Calculated properties

compound & case & method & remark & result \\
\hline
clean GaAs(110) & surface Ga atom (bonded to 3 As, and to C of the adsorbate; 0.3 Å below the adsorbate-free surface's top heavy atom) beside intact adsorbed hexafluorobutadiene, surface concentration Γ = 0.74 nm⁻² & PBEsol ΔSCF on r²SCAN+rVV10 geometries & its lab check passed, but had no case like this & XPS chemical shift of Ga 2p3/2 from the substrate component -0.13 eV \\
beta-Ga$_2$O$_3$ (010) (clean surface) & surface Ga atom (bonded to 3 O, and to Cl of the adsorbate; 0.3 Å below the adsorbate-free surface's top heavy atom; one of 5 alike) beside reacted TaCl5 (split into Cl4Ta (on Ga and O) and Cl (on Ga)), surface concentration Γ = 0.73 nm⁻² & r²SCAN ΔSCF on r²SCAN+rVV10 geometries & its lab check passed, but had no case like this; the surface is metastable, as it has a lower form; other products may be lower & XPS chemical shift of Ga 2p3/2 from the substrate component 0.27 eV; initial-state contribution to the substrate-referenced gallium 2p3/2 binding-energy shift 0.43 eV; relaxation contribution to the Ga 2p3/2 chemical shift with respect to the substrate peak -0.16 eV \\
clean GaN(10$\bar{1}$0) & surface Ga atom (bonded to 3 N, and to O of the adsorbate; 0.1 Å above the adsorbate-free surface's top heavy atom) beside reacted H2O (split into OH (on Ga) and H (on N)), surface concentration Γ = 1.01 nm⁻² & PBEsol ΔSCF on r²SCAN+rVV10 geometries & its lab check passed, but had no case like this; other products may be lower & XPS chemical shift of Ga 2p3/2 from the substrate component 0.14 eV \\
a-InGaZnO$_4$ with OH coverage of 6.9 nm⁻² & surface Ga atom (bonded to 3 O, and to N of the adsorbate; 1.3 Å below the adsorbate-free surface's top heavy atom) beside the adsorbed product of the step O-Sn(NMe2)3* + H2O → O-Sn(NMe2)2(OH)* + HNMe2 (earlier: Sn(NMe2)4 binds at O-H and loses NMe2 as HNMe2), surface concentration Γ = 0.86 nm⁻² & r²SCAN ΔSCF on r²SCAN+rVV10 geometries & its lab check passed, but had no case like this; one small patch, and a learned potential made the glass; the surface is metastable, as it has a lower form; the product may have lower forms & XPS chemical shift of Ga 2p3/2 from the substrate component 0.32 eV; initial-state contribution to the substrate-referenced gallium 2p3/2 binding-energy shift 0.13 eV; relaxation contribution to the Ga 2p3/2 chemical shift with respect to the substrate peak 0.19 eV \\